Computed values

Crystal & Symmetry & Case & Theory & Result \\
\hline
trigonal Re₃CoO & #164 & - & r2SCAN & G 50 GPa; elastic modulus (E) 131 GPa \\
monoclinic Ga$_{3}$Mo$_{2}$Se$_{11}$W$_{2}$ & C2 & - & r2SCAN+rVV10 & ΔE$_{f}$ -0.67 eV per atom \\
hexagonal AsPt$_{6}$SbTe$_{2}$(0001) surface & P-6m2 & - & r2SCAN+D4 & specific surface energy 0.72 J/m2 \\
AgI-IV & - & carriers: both & PBEsol, with the gap widened to HSE06's & optical dielectric constant ε$_{∞}$ with the gap opened to match HSE06 5.1; total (electronic + ionic) dielectric constant with the gap shifted to that of HSE06 9.7 \\
trigonal NaO$_{6}$ScSe$_{2}$ & P-3 & - & the Bethe-Salpeter equation (on r2SCAN's bands) & BSE binding energy of the lowest singlet exciton 1.070 eV; energy of the first bright exciton relative to the lowest singlet exciton 0.000 meV; energy of the first non-dark singlet exciton relative to the lowest singlet 0.000 meV; total oscillator strength f$_{tot}$ of the first bright exciton 3.19 per nm³; oscillator strength of the first bright exciton along its strongest polarization direction 4.8 per nm³; E(S$_{1}$) − E(T$_{1}$) 678.8 meV \\
MgCoCr4O8 & F-43m & - & r2SCAN+U & G 76 GPa; elastic modulus (E) 202 GPa \\
MgZn2O3 & Cmc21 & (100) surface & r2SCAN & specific surface energy 1.19 J/m2 \\
trigonal ISbSrZn & P-3m1 & - & r2SCAN & crystal density 4.86 g/cm^3; energy relative to the most stable decomposition products 13 meV/atom; cohesion energy 2.87 eV per atom \\
hexagonal C$_{6}$Na & P6/mmm & - & r2SCAN & lowest principal value of ρ$_{e}$-ph at 300 K from the r2SCAN functional 6.27 μΩ cm; resistivity ratio of the least conductive to the most conductive direction at the r2SCAN level 18.71; phonon-limited resistivity at 77 K from the Ziman formula (r2SCAN) 0.45 μΩ cm; temperature coefficient of the phonon-limited resistivity at 300 K in r2SCAN 0.573 % per K; Drude momentum relaxation time at T = 300 K calculated with r²SCAN 17.8 fs; ħω_p (r²SCAN) 5.48 eV \\
orthorhombic Al$_{6}$Ba$_{6}$O$_{18}$SrYb$_{2}$ & Pnnm & - & r2SCAN & K$_{0}$ 100 GPa \\
tetragonal LaC2 & I4/mmm & (110) surface & r2SCAN+rVV10 & work function 2.26 eV \\
tetragonal NbO$_{3}$Tl & P4mm & - & r2SCAN+rVV10 & dn_avg/dP 101.78 10⁻³ per GPa; maximum stress-optic constant C 87.98 per TPa; maximum M$_{2}$ (longitudinal acoustic mode) 122.40 10⁻¹⁵ s³/kg; largest Brillouin scattering figure of merit n⁷p²/ρv 1049 10⁻⁹ m² s/kg \\
trigonal SbTe$_{2}$Y$_{3}$ & P-3m1 & - & r2SCAN+rVV10 & crystal density 6.09 g/cm^3; energy relative to the most stable decomposition products 13 meV/atom; cohesion energy 4.99 eV per atom; D(E$_{F}$) 0.47 per eV per atom \\
hexagonal Al$_{5}$GeN$_{5}$O$_{2}$ & P6$_{3}$mc & - & r2SCAN & ΔE$_{f}$ -1.68 eV per atom \\
trigonal C$_{4}$Si$_{4}$Zn & P-3m1 & - & TASK & excess of the minimum direct energy gap over E$_{g}$ (DFT, TASK functional) 2.24 eV \\
NaMn2Te3 & P-3m1 & - & r2SCAN & cell volume per atom 26.4 Å^3/atom \\
AgSi2P3 & Cmc21 & - & HSE06+D3 & magnetic moment per atom 0.00 μ_B/atom \\
orthorhombic AgAlCdTe$_{3}$ & C222$_{1}$ & - & r2SCAN & crystal density 5.42 g/cm^3; energy relative to the most stable decomposition products 5 meV/atom; cohesion energy 2.87 eV per atom \\
fcc H$_{3}$Sc & - & - & r2SCAN & crystal density 2.98 g/cm^3; energy relative to the most stable decomposition products 114 meV/atom; cohesion energy 3.25 eV per atom; D(E$_{F}$) 0.19 per eV per atom \\
hexagonal Hf$_{2}$N$_{3}$Sc & P6$_{3}$mc & - & r2SCAN & cell volume per atom 11.5 Å^3/atom \\
rhombohedral As$_{7}$LiNa$_{6}$S$_{14}$Sc$_{14}$ & R-3 & - & r2SCAN & crystal density 3.38 g/cm^3; energy relative to the most stable decomposition products 42 meV/atom; cohesion energy 4.83 eV per atom \\
triclinic ordered CsHf$_{0.5}$Ti$_{0.5}$MoAsO$_{8}$ & P-1 & temperature: 300 & Boltzmann equation in PET-MAD, on a structure that the potential relaxed and DFT didn't & MLIP-predicted mean relative line width of the phonon modes at 300 K from the Peierls-Boltzmann equation 10.86 % \\
Ti2V8O15 & C2/c & - & r2SCAN & G 98 GPa; elastic modulus (E) 257 GPa \\
Mn4Al3Si4 & I4/mmm & gap: HSE06, wavelength: 365, period: 100, width: 30, height: 150 & Meep, on r2SCAN & wire-grid polarisation extinction ratio for 365 nm light 53.8 dB; transmittance of the wire-grid polariser at a wavelength of 365 nm 59 % \\
orthorhombic Cu$_{5}$Ga$_{2}$NiS$_{8}$ & Imm2 & - & r2SCAN & ΔE$_{f}$ -0.38 eV per atom \\
B3 MgSe & - & gap: HSE06, wavelength: 193, period: 100, width: 30, height: 150 & Meep, on PBEsol with the gap of HSE06 & wire-grid polarisation extinction ratio for 193 nm light 30.8 dB; transmittance of the wire-grid polariser at a wavelength of 193 nm 26 % \\
rhombohedral Al$_{5}$Nb & R-3c & - & r2SCAN & G 90 GPa; elastic modulus (E) 215 GPa \\
Nb3VN4 & P-6m2 & - & r2SCAN & G 232 GPa; elastic modulus (E) 563 GPa \\
TbGaF4 & Cm & - & r2SCAN & ΔE$_{f}$ -3.46 eV per atom \\
cubic PPb & Fm-3m & - & r2SCAN & transport spin polarisation P$_{t}$ (negative for minority spin) 0.00 %; minimum plasma frequency over all directions 8.34 eV; ħω_p (largest principal component) 8.34 eV; resistivity–mean free path product 9.7 10⁻¹⁶ Ω m²; ρλ along the best axis 9.7 10⁻¹⁶ Ω m²; ρ$_{0λ}$ along the worst transport axis 9.7 10⁻¹⁶ Ω m² \\
LiZnGaSi3AsSe & R-3m & temperature: 300 & Boltzmann equation in PET-MAD, on a structure that the potential relaxed and DFT didn't & mean LTC at 300 K (phonon Boltzmann equation, machine-learned force field) 7.83 W/(m·K); lattice thermal conductivity along the most conductive direction at 300 K from the Boltzmann transport equation with a machine-learned potential 10.30 W/(m·K); κ$_{L}$ along the lowest-κ direction at 300 K (MLIP, BTE) 2.87 W/(m·K); ratio of maximum to minimum directional lattice thermal conductivity at 300 K from the Boltzmann transport equation with a machine learning interatomic potential 3.59; Tr(κ$_{L}$)/3 of the isotope-pure crystal at 300 K from the phonon Boltzmann equation with an ML interatomic potential 8.25 W/(m·K); MLIP-predicted mean relative line width of the phonon modes at 300 K from the Peierls-Boltzmann equation 1.45 % \\
LiIrMo3O8 & P63mc & - & r2SCAN+U & crystal density 7.25 g/cm^3; energy relative to the most stable decomposition products 158 meV/atom \\